First-principles data

HSE06 hybrid DFT predicts that Be on Ga's site next to Ge on Ga's site in beta-Ga2O3 (space group C2/m) (in its lowest form at each charge) (remark: the supercell may bias an open shell's anisotropy; not checked against measurements) has a change in formation energy at a hydrostatic volume change of -1.5% (charge +1, Fermi level at the valence band top) of -133 meV, a change in formation energy at a hydrostatic volume change of +1.5% (charge +1, Fermi level at the valence band top) of 124 meV, a change in formation energy at -2% biaxial strain in the (001) plane (charge +1, Fermi level at the valence band top) of -301 meV, a change in formation energy at +2% biaxial strain in the (001) plane (charge +1, Fermi level at the valence band top) of 371 meV, a change in formation energy at -1% strain under uniaxial stress along [100] (charge +1, Fermi level at the valence band top) of -23 meV and a change in formation energy at +1% strain under uniaxial stress along [100] (charge +1, Fermi level at the valence band top) of 23 meV.
HSE06 hybrid DFT gives a substitutional N impurity at the O site neighboring a substitutional Hf impurity at the Al site in theta-aluminium oxide (in its lowest form at each charge) (remark: not checked against measurements) a change in formation energy at a hydrostatic volume change of -1.5% (charge 0) of 252 meV, a change in formation energy at a hydrostatic volume change of +1.5% (charge 0) of -246 meV, a change in formation energy at -2% biaxial strain in the (001) plane (charge 0) of 563 meV, a change in formation energy at +2% biaxial strain in the (001) plane (charge 0) of -538 meV, a change in formation energy at -1% strain under uniaxial stress along [100] (charge 0) of 81 meV and a change in formation energy at +1% strain under uniaxial stress along [100] (charge 0) of -81 meV.
HSE06 hybrid DFT predicts that a C self-interstitial neighboring C on the Si site in 4H-carborundum (in its lowest form at each charge) (remark: the spin is unsure; not checked against measurements) has a change in formation energy at a hydrostatic volume change of -1.5% (charge 0) of 24 meV, a change in formation energy at a hydrostatic volume change of +1.5% (charge 0) of -24 meV, a change in formation energy at -2% biaxial strain in the (001) plane (charge 0) of -14 meV, a change in formation energy at +2% biaxial strain in the (001) plane (charge 0) of -31 meV, a change in formation energy at -1% strain under uniaxial stress along [100] in the most favourable orientation (charge 0) of -146 meV and a change in formation energy at +1% strain under uniaxial stress along [100] in the most favourable orientation (charge 0) of -79 meV.
HSE06 hybrid DFT gives a substitutional Ta impurity at the Hf site neighboring a substitutional Al impurity at the Hf site in ferroelectric orthorhombic hafnium dioxide (in its lowest form at each charge) (remark: not checked against measurements) a change in formation energy at a hydrostatic volume change of -1.5% (charge 0) of -140 meV, a change in formation energy at a hydrostatic volume change of +1.5% (charge 0) of 113 meV, a change in formation energy at -2% biaxial strain in the (001) plane (charge 0) of -286 meV, a change in formation energy at +2% biaxial strain in the (001) plane (charge 0) of 52 meV, a change in formation energy at -1% strain under uniaxial stress along [100] (charge 0) of 8 meV and a change in formation energy at +1% strain under uniaxial stress along [100] (charge 0) of -31 meV.
HSE06 hybrid DFT gives Ca on Ga's site next to Mn on Ga's site in wurtzite GaN (space group P63mc) (in its lowest form at each charge) (remark: not checked against measurements) a change in formation energy at a hydrostatic volume change of -1.5% (charge -1, Fermi level at the valence band top) of 230 meV, a change in formation energy at a hydrostatic volume change of +1.5% (charge -1, Fermi level at the valence band top) of -227 meV, a change in formation energy at -2% biaxial strain in the (001) plane (charge -1, Fermi level at the valence band top) of 490 meV, a change in formation energy at +2% biaxial strain in the (001) plane (charge -1, Fermi level at the valence band top) of -746 meV, a change in formation energy at -1% strain under uniaxial stress along [100] in the most favourable orientation (charge -1, Fermi level at the valence band top) of 46 meV and a change in formation energy at +1% strain under uniaxial stress along [100] in the most favourable orientation (charge -1, Fermi level at the valence band top) of -146 meV.
HSE06 hybrid DFT gives the H interstitial neighboring a Zn vacancy in zinc telluride (ZnTe) (in its lowest form at each charge) (remark: not checked against measurements) a change in formation energy at a hydrostatic volume change of -1.5% (charge 0) of -29 meV, a change in formation energy at a hydrostatic volume change of +1.5% (charge 0) of 14 meV, a change in formation energy at -2% biaxial strain in the (001) plane in the most favourable orientation (charge 0) of -126 meV, a change in formation energy at +2% biaxial strain in the (001) plane in the most favourable orientation (charge 0) of -40 meV, a change in formation energy at -1% strain under uniaxial stress along [110] in the most favourable orientation (charge 0) of -46 meV and a change in formation energy at +1% strain under uniaxial stress along [110] in the most favourable orientation (charge 0) of -17 meV.
HSE06 hybrid DFT predicts that S on P's site next to interstitial H in zinc-blende GaP (space group F-43m) (in its lowest form at each charge) (remark: the pair may not be bound; not checked against measurements) has a change in formation energy at a hydrostatic volume change of -1.5% (charge +2, Fermi level at the valence band top) of 124 meV, a change in formation energy at a hydrostatic volume change of +1.5% (charge +2, Fermi level at the valence band top) of -121 meV, a change in formation energy at -2% biaxial strain in the (001) plane in the most favourable orientation (charge +2, Fermi level at the valence band top) of 324 meV, a change in formation energy at +2% biaxial strain in the (001) plane in the most favourable orientation (charge +2, Fermi level at the valence band top) of 70 meV, a change in formation energy at -1% strain under uniaxial stress along [110] in the most favourable orientation (charge +2, Fermi level at the valence band top) of 147 meV and a change in formation energy at +1% strain under uniaxial stress along [110] in the most favourable orientation (charge +2, Fermi level at the valence band top) of 0 meV.
HSE06 hybrid DFT gives Hf on La's site next to interstitial O in hexagonal La2O3 (space group P-3m1) (in its lowest form at each charge) (remark: not checked against measurements) a change in formation energy at a hydrostatic volume change of -1.5% (charge -1, Fermi level at the valence band top) of 81 meV, a change in formation energy at a hydrostatic volume change of +1.5% (charge -1, Fermi level at the valence band top) of -80 meV, a change in formation energy at -2% biaxial strain in the (001) plane (charge -1, Fermi level at the valence band top) of -212 meV, a change in formation energy at +2% biaxial strain in the (001) plane (charge -1, Fermi level at the valence band top) of 52 meV, a change in formation energy at -1% strain under uniaxial stress along [100] in the most favourable orientation (charge -1, Fermi level at the valence band top) of -53 meV and a change in formation energy at +1% strain under uniaxial stress along [100] in the most favourable orientation (charge -1, Fermi level at the valence band top) of -7 meV.
HSE06 hybrid DFT predicts that a Sb substitutional neighboring a Pt substitutional in elemental silicon (Si) (in its lowest form at each charge) (remark: the spin is unsure) has a change in formation energy at a hydrostatic volume change of -1.5% (charge -1, Fermi level at the valence band top) of 94 meV, a change in formation energy at a hydrostatic volume change of +1.5% (charge -1, Fermi level at the valence band top) of -94 meV, a change in formation energy at -2% biaxial strain in the (001) plane in the most favourable orientation (charge -1, Fermi level at the valence band top) of -110 meV, a change in formation energy at +2% biaxial strain in the (001) plane in the most favourable orientation (charge -1, Fermi level at the valence band top) of -604 meV, a change in formation energy at -1% strain under uniaxial stress along [110] in the most favourable orientation (charge -1, Fermi level at the valence band top) of -136 meV and a change in formation energy at +1% strain under uniaxial stress along [110] in the most favourable orientation (charge -1, Fermi level at the valence band top) of -151 meV.
DFT (PBEsol) predicts that Zn on Zr's site in rock-salt ZrN (space group Fm-3m) (remark: not checked against measurements) has a change in formation energy at a hydrostatic volume change of -1.5% of -62 meV, a change in formation energy at a hydrostatic volume change of +1.5% of 55 meV, a change in formation energy at -2% biaxial strain in the (001) plane of -188 meV, a change in formation energy at +2% biaxial strain in the (001) plane of 63 meV, a change in formation energy at -1% strain under uniaxial stress along [100] of -36 meV and a change in formation energy at +1% strain under uniaxial stress along [100] of 18 meV.
HSE06 hybrid DFT predicts that an As vacancy neighboring a substitutional Si impurity at the As site in gallium(III) arsenide (GaAs) (in its lowest form at each charge) has a change in formation energy at a hydrostatic volume change of -1.5% (charge 0) of -70 meV, a change in formation energy at a hydrostatic volume change of +1.5% (charge 0) of 52 meV, a change in formation energy at -2% biaxial strain in the (001) plane in the most favourable orientation (charge 0) of -242 meV, a change in formation energy at +2% biaxial strain in the (001) plane in the most favourable orientation (charge 0) of -12 meV, a change in formation energy at -1% strain under uniaxial stress along [110] in the most favourable orientation (charge 0) of -108 meV and a change in formation energy at +1% strain under uniaxial stress along [110] in the most favourable orientation (charge 0) of -16 meV.
HSE06 hybrid DFT gives the H interstitial neighboring a substitutional S impurity at the As site in CuAu-I ordered In0.5Ga0.5As (an ordered alloy, in its lowest form at each charge) (remark: not checked against measurements) a change in formation energy at a hydrostatic volume change of -1.5% (charge 0) of 26 meV, a change in formation energy at a hydrostatic volume change of +1.5% (charge 0) of -29 meV, a change in formation energy at -2% biaxial strain in the (001) plane (charge 0) of 67 meV, a change in formation energy at +2% biaxial strain in the (001) plane (charge 0) of -72 meV, a change in formation energy at -1% strain under uniaxial stress along [100] of the tetragonal cell in the most favourable orientation (charge 0) of -5 meV and a change in formation energy at +1% strain under uniaxial stress along [100] of the tetragonal cell in the most favourable orientation (charge 0) of -42 meV.
HSE06 hybrid DFT predicts that the F interstitial neighboring a substitutional Ge impurity at the Si site in low quartz (silicon dioxide) (in its lowest form at each charge) (remark: the supercell may bias an open shell's anisotropy; not checked against measurements) has a change in formation energy at a hydrostatic volume change of -1.5% (charge 0) of 47 meV, a change in formation energy at a hydrostatic volume change of +1.5% (charge 0) of -44 meV, a change in formation energy at -2% biaxial strain in the (001) plane (charge 0) of 65 meV, a change in formation energy at +2% biaxial strain in the (001) plane (charge 0) of -51 meV, a change in formation energy at -1% strain under uniaxial stress along [100] in the most favourable orientation (charge 0) of 14 meV and a change in formation energy at +1% strain under uniaxial stress along [100] in the most favourable orientation (charge 0) of -23 meV.
HSE06 hybrid DFT predicts that a substitutional Li impurity at the Zn site neighboring a substitutional Ga impurity at the Zn site in zinc(II) oxide (ZnO) (in its lowest form at each charge) (remark: not checked against measurements) has a change in formation energy at a hydrostatic volume change of -1.5% (charge 0) of -56 meV, a change in formation energy at a hydrostatic volume change of +1.5% (charge 0) of 46 meV, a change in formation energy at -2% biaxial strain in the (001) plane (charge 0) of -82 meV, a change in formation energy at +2% biaxial strain in the (001) plane (charge 0) of 63 meV, a change in formation energy at -1% strain under uniaxial stress along [100] in the most favourable orientation (charge 0) of -11 meV and a change in formation energy at +1% strain under uniaxial stress along [100] in the most favourable orientation (charge 0) of 10 meV.
HSE06 hybrid DFT predicts that a S substitutional neighboring a B substitutional in cubic carbon (C) (space group Fd-3m, No. 227) (in its lowest form at each charge) has a change in formation energy at a hydrostatic volume change of -1.5% (charge +1, Fermi level at the valence band top) of 388 meV, a change in formation energy at a hydrostatic volume change of +1.5% (charge +1, Fermi level at the valence band top) of -379 meV, a change in formation energy at -2% biaxial strain in the (001) plane in the most favourable orientation (charge +1, Fermi level at the valence band top) of 1060 meV, a change in formation energy at +2% biaxial strain in the (001) plane in the most favourable orientation (charge +1, Fermi level at the valence band top) of -631 meV, a change in formation energy at -1% strain under uniaxial stress along [110] in the most favourable orientation (charge +1, Fermi level at the valence band top) of 271 meV and a change in formation energy at +1% strain under uniaxial stress along [110] in the most favourable orientation (charge +1, Fermi level at the valence band top) of -164 meV.
HSE06 hybrid DFT predicts that S on N's site next to Ti on Al's site in wurtzite AlN (space group P63mc) (in its lowest form at each charge) (remark: not checked against measurements) has a change in formation energy at a hydrostatic volume change of -1.5% (charge 0) of 344 meV, a change in formation energy at a hydrostatic volume change of +1.5% (charge 0) of -336 meV, a change in formation energy at -2% biaxial strain in the (001) plane (charge 0) of 780 meV, a change in formation energy at +2% biaxial strain in the (001) plane (charge 0) of -770 meV, a change in formation energy at -1% strain under uniaxial stress along [100] in the most favourable orientation (charge 0) of 135 meV and a change in formation energy at +1% strain under uniaxial stress along [100] in the most favourable orientation (charge 0) of -141 meV.
HSE06 hybrid DFT gives a substitutional Os impurity at the Ge site in tetragonal germanium oxide (in its lowest form at each charge) (remark: the supercell may bias an open shell's anisotropy; not checked against measurements) a change in formation energy at a hydrostatic volume change of -1.5% (charge 0) of 119 meV, a change in formation energy at a hydrostatic volume change of +1.5% (charge 0) of -110 meV, a change in formation energy at -2% biaxial strain in the (001) plane (charge 0) of 104 meV, a change in formation energy at +2% biaxial strain in the (001) plane (charge 0) of -29 meV, a change in formation energy at -1% strain under uniaxial stress along [100] (charge 0) of 9 meV and a change in formation energy at +1% strain under uniaxial stress along [100] (charge 0) of -10 meV.
HSE06 hybrid DFT predicts that a substitutional Y impurity at the Zr site neighboring a substitutional F impurity at the O site in m-zirconium oxide (in its lowest form at each charge) (remark: the supercell may bias an open shell's anisotropy; unreliable, as a carrier is only weakly bound; not checked against measurements) has a change in formation energy at a hydrostatic volume change of -1.5% (charge -1, Fermi level at the valence band top) of 162 meV, a change in formation energy at a hydrostatic volume change of +1.5% (charge -1, Fermi level at the valence band top) of -145 meV, a change in formation energy at -2% biaxial strain in the (001) plane (charge -1, Fermi level at the valence band top) of 330 meV, a change in formation energy at +2% biaxial strain in the (001) plane (charge -1, Fermi level at the valence band top) of -287 meV, a change in formation energy at -1% strain under uniaxial stress along [100] (charge -1, Fermi level at the valence band top) of 91 meV and a change in formation energy at +1% strain under uniaxial stress along [100] (charge -1, Fermi level at the valence band top) of -92 meV.
HSE06 hybrid DFT gives Na on Cd's site next to a vacancy of Cd in zinc-blende CdTe (space group F-43m) (in its lowest form at each charge) (remark: not checked against measurements) a change in formation energy at a hydrostatic volume change of -1.5% (charge -1, Fermi level at the valence band top) of -73 meV, a change in formation energy at a hydrostatic volume change of +1.5% (charge -1, Fermi level at the valence band top) of 45 meV, a change in formation energy at -2% biaxial strain in the (001) plane in the most favourable orientation (charge -1, Fermi level at the valence band top) of -276 meV, a change in formation energy at +2% biaxial strain in the (001) plane in the most favourable orientation (charge -1, Fermi level at the valence band top) of -127 meV, a change in formation energy at -1% strain under uniaxial stress along [110] in the most favourable orientation (charge -1, Fermi level at the valence band top) of -121 meV and a change in formation energy at +1% strain under uniaxial stress along [110] in the most favourable orientation (charge -1, Fermi level at the valence band top) of -32 meV.
HSE06 hybrid DFT predicts that a substitutional Ti impurity at the Hf site neighboring a substitutional N impurity at the O site in ordered Hf0.5Zr0.5O2 (space group Pc, No. 7) (an ordered alloy, in its lowest form at each charge) (remark: not checked against measurements) has a change in formation energy at a hydrostatic volume change of -1.5% (charge +1, Fermi level at the valence band top) of -29 meV, a change in formation energy at a hydrostatic volume change of +1.5% (charge +1, Fermi level at the valence band top) of 11 meV, a change in formation energy at -2% biaxial strain in the (001) plane (charge +1, Fermi level at the valence band top) of -156 meV, a change in formation energy at +2% biaxial strain in the (001) plane (charge +1, Fermi level at the valence band top) of 42 meV, a change in formation energy at -1% strain under uniaxial stress along [100] (charge +1, Fermi level at the valence band top) of -48 meV and a change in formation energy at +1% strain under uniaxial stress along [100] (charge +1, Fermi level at the valence band top) of 38 meV.
HSE06 hybrid DFT gives Hf on Al's site next to a vacancy of O in rhombohedral LaAlO3 (space group R-3c) (in its lowest form at each charge) (remark: rough, as the host's stress is far from linear; the supercell may bias an open shell's anisotropy; not checked against measurements) a change in formation energy at a hydrostatic volume change of -1.5% (charge 0) of 240 meV, a change in formation energy at a hydrostatic volume change of +1.5% (charge 0) of -236 meV, a change in formation energy at +2% biaxial strain in the (001) plane (charge 0) of -548 meV, a change in formation energy at -1% strain under uniaxial stress along [100] in the most favourable orientation (charge 0) of 10 meV and a change in formation energy at +1% strain under uniaxial stress along [100] in the most favourable orientation (charge 0) of -75 meV.
HSE06 hybrid DFT gives a substitutional Cr impurity at the In site in indium(III) phosphide (InP) (in its lowest form at each charge) a change in formation energy at a hydrostatic volume change of -1.5% (charge +1, Fermi level at the valence band top) of -77 meV, a change in formation energy at a hydrostatic volume change of +1.5% (charge +1, Fermi level at the valence band top) of 73 meV, a change in formation energy at -2% biaxial strain in the (001) plane in the most favourable orientation (charge +1, Fermi level at the valence band top) of -32 meV, a change in formation energy at +2% biaxial strain in the (001) plane in the most favourable orientation (charge +1, Fermi level at the valence band top) of 208 meV, a change in formation energy at -1% strain under uniaxial stress along [110] in the most favourable orientation (charge +1, Fermi level at the valence band top) of 27 meV and a change in formation energy at +1% strain under uniaxial stress along [110] in the most favourable orientation (charge +1, Fermi level at the valence band top) of 54 meV.
HSE06 hybrid DFT gives a substitutional Si impurity at the B site neighboring a substitutional C impurity at the B site in zinc-blende boron nitride (in its lowest form at each charge) (remark: not checked against measurements) a change in formation energy at a hydrostatic volume change of -1.5% (charge 0) of 309 meV, a change in formation energy at a hydrostatic volume change of +1.5% (charge 0) of -302 meV, a change in formation energy at -2% biaxial strain in the (001) plane in the most favourable orientation (charge 0) of 523 meV, a change in formation energy at +2% biaxial strain in the (001) plane in the most favourable orientation (charge 0) of -685 meV, a change in formation energy at -1% strain under uniaxial stress along [110] in the most favourable orientation (charge 0) of 71 meV and a change in formation energy at +1% strain under uniaxial stress along [110] in the most favourable orientation (charge 0) of -280 meV.